SiF<sub>4</sub> [I-43m] was studied in derived from diffusion Monte Carlo on cohesion (with LDA's fixed nodes, against r2SCAN+rVV10), where its cohesive-energy reduction from diffusion quantum Monte Carlo equals -0.06 eV/atom. 1T-ZrSe<sub>2</sub> was studied in derived from diffusion Monte Carlo on cohesion (with LDA's fixed nodes, against r2SCAN), where its cohesive-energy reduction from diffusion quantum Monte Carlo equals -0.12 eV/atom. Within derived from diffusion Monte Carlo on cohesion (with LDA's fixed nodes, against r2SCAN+rVV10), HCl phase III is found to have a cohesive-energy reduction from diffusion quantum Monte Carlo of 0.03 eV/atom. rock-salt MgSe was studied in derived from diffusion Monte Carlo on cohesion (with LDA's fixed nodes, against r2SCAN), where its cohesive-energy reduction from diffusion quantum Monte Carlo equals 0.05 eV/atom.